DFT results

With r2SCANh, we obtain for AcGaO$_3$ [R-3c, no. 167] a theoretical E$_g$^dir of 4.96 eV, a theoretical E$_g$^SOC of 4.82 eV, a D$_{calc}$ of 9.37 g/cm3 and an energy relative to the most stable decomposition products of -50 meV per atom. Calculations on ZnIn$_2$GeN$_4$ [I-4, no. 82] with r2SCAN+rVV10 yield a total magnetic moment per atom of 0.00 μB per atom. With strained cells' levels (r2SCAN, without spin-orbit coupling), we obtain for ScSbTe$_3$ [Pnma, no. 62] a valence-band deformation potential of 1.1 eV. Calculations on ThZr$_6$Ni$_7$In$_3$PbBi$_3$ [R3, no. 146] with r2SCAN+rVV10 yield an atomic volume of 20.1 A^3/atom.